{"formula": "in-plane Pd diffusion along the coincidence interface between Cu(111) and Si-terminated 3C-SiC(111)", "case": "13:9 surface unit cells, twist angle 13.9°, in-plane strain in SiC of -1.4% and -1.4%", "xc": "RPBE", "remark": "the same calculation in r2SCAN missed its lab check; an idealized interface", "energy of the substitutional Pd above the most stable state of Pd there [eV]": 0.00, "energy of the pair of substitutional Pd and a vacancy on Cu sites above the most stable state of Pd there [eV]": 0.88}